{"formula": "amorphous InGaZnO4 of low density (5.53 g/cm³)", "case": "O atom (bonded to 1 Ga and 3 Zn; 2.66 Å from the defect) at interstitial H (charge -1; as H on metal; nearest metals Ga at 1.7 Å, Ga at 2.0 Å, Zn at 2.9 Å, Ga at 2.9 Å and Ga at 3.4 Å)", "xc": "HSE06 on r2SCAN geometries", "remark": "such values missed their lab check; a learned potential made the glass; usually not the lowest form at this charge; includes a lasting rearrangement of the glass", "quadrupole coupling C_Q of ¹⁷O [MHz]": -1.71}